Computed values

According to r²SCAN, a neutral oxygen-site vacancy in monoclinic BaSi2O5 has a vacancy-induced Δμ_tot of 0.00 Bohr magnetons.

According to r²SCAN, a neutral scandium-site vacancy in intermetallic Sc2CoIn in P4/mmm, #123 has a vacancy-induced Δμ_tot of 0.19 Bohr magnetons.